| Compound | Space group | System | Theory | Remark | Result | measured |
|---|---|---|---|---|---|---|
| Co10Ge3O16 | R-3m | - | r2SCAN+U+rVV10 | - | calculated band gap 2.39 eV | - |
| Ni<sub>2</sub>FeSbO<sub>6</sub> | R3, rhombohedral | - | HSE | - | formation energy -1.54 eV/atom | - |
| InAlSeS<sub>2</sub> | P6<sub>1</sub>, hexagonal | - | HSE | - | formation energy -0.92 eV/atom | - |
| FeRh<sub>4</sub>Si<sub>2</sub> | R-3m, rhombohedral | - | r²SCAN | - | bulk modulus 227 GPa | - |
| Ba4Bi2O | I4mm | temperature: 300 | Boltzmann equation in the hybrid HSE06 | - | mean lattice thermal conductivity at 300 K by the Boltzmann equation in HSE06 1.20 W/(m K); lattice thermal conductivity in its worst direction at 300 K by the Boltzmann equation in HSE06 0.68 W/(m K); ratio of the best direction's lattice thermal conductivity to the worst's at 300 K by the Boltzmann equation in HSE06 2.15; mean width of the phonons, as a share of their frequency, at 300 K by the Boltzmann equation in HSE06 3.80 %; share of the lattice thermal conductivity that is tunnelling between modes at 300 K by the Boltzmann equation in HSE06 9.30 % | - |
| Tm<sub>6</sub>CoBi<sub>2</sub> | P-62m, hexagonal | - | GGA-PBEsol | - | formation energy -0.50 eV/atom | - |
| ZrSn<sub>2</sub> | Fddd, orthorhombic | - | the Boltzmann equation for a metal (on r2SCAN's electron-phonon coupling, with PBEsol's spin-orbit correction) | - | mean free path of electrons at 300 K in r2SCAN, with any correction for spin-orbit coupling 12.4 nm; phonon-limited resistivity at 300 K 16.23 μΩ cm; resistivity at 300 K of a square wire 8 nm wide in r2SCAN, with any correction for spin-orbit coupling 34.2 μΩ cm; Drude lifetime of the electrons at 300 K in r2SCAN, with any correction for spin-orbit coupling 14.1 fs; ratio of the highest to the lowest resistivity by direction in r2SCAN, with any correction for spin-orbit coupling 1.20; phonon-limited resistivity at 300 K along the best direction in r2SCAN, with any correction for spin-orbit coupling 15.02 μΩ cm | - |
| GaAl<sub>3</sub>Sb<sub>4</sub> | P-43m, cubic | - | r2SCAN+rVV10 | - | density 4.56 g/cm³; energy above competing phases 3 meV/atom; cohesive energy 3.40 eV/atom | - |
| CdAu<sub>2</sub>GeS<sub>4</sub> | Pna2<sub>1</sub>, orthorhombic | - | r²SCAN | - | density 6.03 g/cm³; energy above competing phases 46 meV/atom; cohesive energy 3.30 eV/atom | - |
| Ag2AlBS4 | I-4 | - | r2SCAN+rVV10 | - | magnetic moment 0.00 μB/atom | - |
| Cd<sub>3</sub>BeS<sub>4</sub> | I-42m, tetragonal | - | r2SCAN+rVV10 | - | volume 21.8 Å³/atom | - |
| ZrNb<sub>4</sub> | C2/m, monoclinic | - | r²SCAN | - | shear modulus 15 GPa; Young's modulus 44 GPa | - |
| NaSrLaF<sub>6</sub> | P3, trigonal | - | DD-RSH-CAM with spin-orbit coupling | - | calculated band gap 13.15 eV | - |
| Zn<sub>3</sub>Se<sub>2</sub>S | Cc, monoclinic | - | r²SCAN | - | bulk modulus 69 GPa | - |
| CaAl<sub>2</sub>O<sub>4</sub> | Fd-3m, cubic | - | r2SCAN, harmonic | - | lowest optical phonon at Γ (negative if imaginary) by r2SCAN 231 cm⁻¹; highest phonon at Γ without the LO shift by r2SCAN 779 cm⁻¹; lowest phonon among the waves that double the cell (negative if imaginary) by r2SCAN 81 cm⁻¹; most imaginary phonon (negative, or 0 if there is none) by r2SCAN 0 cm⁻¹; top of the phonon spectrum by r2SCAN 800 cm⁻¹; mean phonon frequency by r2SCAN 419 cm⁻¹ | - |
| Na<sub>2</sub>BeSiO<sub>4</sub> | P2<sub>1</sub>/c, monoclinic | - | r²SCAN | - | shear modulus 56 GPa; Young's modulus 140 GPa | - |
| Al<sub>2</sub>SnCl<sub>8</sub>(30-1) surface | C2/c, monoclinic | - | r2SCAN+rVV10 | - | surface energy 0.14 J/m2 | - |
| Ta5SeS | I4mm | spin-orbit: if heavy | the Boltzmann equation for a metal (r2SCAN, scaled by Ziman's formula, with PBEsol's spin-orbit correction) | - | phonon-limited resistivity at 77 K by Ziman's formula in r2SCAN, with any correction for spin-orbit coupling 10.02 μΩ cm | - |
| K<sub>2</sub>NiO<sub>2</sub> | I4/mmm, tetragonal | temperature: 300, grain: 1 | r2SCAN+U | - | share of the heat-carrying phonons' scattering that is by four-phonon collisions at 300 K by the Boltzmann equation in r2SCAN+U 19.1 %; free path beyond which half of the heat is carried at 300 K by the Boltzmann equation in r2SCAN+U 12.2 nm | - |
| LiNbO3-type ZnTiO3 | R3c | - | r²SCAN | - | density 5.22 g/cm³; energy above competing phases 35 meV/atom; cohesive energy 5.55 eV/atom | ZnTiO3 (R-3): density 5.12 g/cm³ (298 K) |
| Nd<sub>3</sub>Cu<sub>4</sub>Sn<sub>2</sub>Ge<sub>2</sub> | Immm, orthorhombic | - | GGA-PBEsol | - | phonon-limited resistivity at 300 K along the best direction 13.74 μΩ cm; ratio of the highest to the lowest resistivity by direction 2.59; phonon-limited resistivity at 77 K by Ziman's formula 4.02 μΩ cm; rise of the phonon-limited resistivity with temperature at 300 K 0.354 % per K; Drude lifetime of the electrons at 300 K 24.9 fs; plasma energy in PBEsol 2.94 eV | - |
| Ca3AlN3 | P21/c | - | r²SCAN | - | calculated least direct gap 3.22 eV | - |
| BaLa8Co4 | I4/m | - | r²SCAN | - | formation energy 0.03 eV/atom | - |
| V3WAl2C2 | P3m1 | - | isotropic Eliashberg theory in r2SCAN | - | superconducting temperature by isotropic Eliashberg theory 0.0 K | - |
| In<sub>2</sub>Te | P-3m1, trigonal | - | r²SCAN | - | magnetic moment 0.00 μB/atom | - |
| melilite-type Y<sub>2</sub>Be<sub>2</sub>GeO<sub>7</sub> | - | - | r²SCAN | - | lattice thermal conductivity in its best direction at 300 K by the Boltzmann equation in r2SCAN 5.76 W/(m K) | - |
| ZrSnSe4 | Imm2 | - | HSE | - | calculated least direct gap 1.63 eV; density 5.13 g/cm³; energy above competing phases 38 meV/atom | - |
| LiTlTe | P4/nmm | - | HSE06+D3 | - | formation energy -0.72 eV/atom | - |
| CeAgPO | R-3m, rhombohedral | - | r2SCAN+rVV10 | - | magnetic moment 0.00 μB/atom | - |
| Mg<sub>4</sub>VO<sub>5</sub> | R-3m, rhombohedral | temperature: 300 | HSE | without scattering by spins | lattice thermal conductivity in its best direction at 300 K by the Boltzmann equation in HSE06 28.70 W/(m K); mean lattice thermal conductivity with one isotope of each element at 300 K by the Boltzmann equation in HSE06 26.81 W/(m K); lattice thermal conductivity along a at 300 K by the Boltzmann equation in HSE06 28.70 W/(m K); lattice thermal conductivity along b at 300 K by the Boltzmann equation in HSE06 28.70 W/(m K); lattice thermal conductivity along c at 300 K by the Boltzmann equation in HSE06 16.78 W/(m K) | - |
| TaMn<sub>3</sub>Pd<sub>12</sub> | P4/mmm, tetragonal | - | r²SCAN | - | bulk modulus 173 GPa | - |
| KInTe<sub>2</sub> | I-42d, tetragonal | - | HSE | - | calculated least direct gap 1.86 eV; calculated band gap with spin-orbit coupling 1.72 eV | - |